According to hybrid DFT (HSE06), an Ag dopant on a Ge site in scheelite ZrGeO₄ (sublattice concentration 1/4) has a computed maximum gap around the Fermi energy of 3.059 eV, a computed HOMO-LUMO energy gap ΔE_HL of 1.749 eV, a total spin moment m_s of the cell of 1 μB and a highest spin moment of any atom of 0.288 μB.

According to HISS, a Bi dopant on a Cu site (4-fold site) in dolerophanite (Cu₂SO₅) (doped with 25% bismuth) (remark: doubtful) has a computed maximum gap around the Fermi energy of 2.475 eV.

According to M06-2X, In₃GaPAs₃ in P1, triclinic has a computed maximum gap around the Fermi energy of 3.139 eV and a computed HOMO-LUMO energy gap ΔE_HL of 3.139 eV.

At the DFT-PBEsol level, H substituting for O (site 2 of 5) in coesite (SiO2) in C2/c (1 in 16) shows a computed maximum gap around the Fermi energy of 3.314 eV and a computed HOMO-LUMO energy gap ΔE_HL of 0.650 eV. As measured, undoped SiO2 (phase not stated) has a band gap of 9.0 eV (indirect).

At the PBEsol+D3(BJ) level, a neutral Bi vacancy in BaMg₂Bi₂ in I4/mmm, tetragonal (cell size N_atoms = 45) shows a computed maximum gap around the Fermi energy of 0.323 eV and a computed HOMO-LUMO energy gap ΔE_HL of 0.000 eV.

At the evGW@r²SCAN level, a neutral B interstitial in TiRuO3 in R-3 (40-atom cell) shows a computed maximum gap around the Fermi energy of 0.829 eV and a computed HOMO-LUMO energy gap ΔE_HL of 0.829 eV.

According to HISS, a S dopant on a N site (next to 2 C) in FeC₆N₆H₈O₂ in C2/m, monoclinic (sublattice concentration 1/12) (remark: doubtful) has a computed maximum gap around the Fermi energy of 2.627 eV.

According to GW (G0W0@PBE), neutral antisite As on the P sublattice (site 3 of 3) in Al₈P₆AsSb in Amm2, orthorhombic (cell size N_atoms = 32) has a computed maximum gap around the Fermi energy of 1.511 eV and a computed HOMO-LUMO energy gap ΔE_HL of 1.511 eV.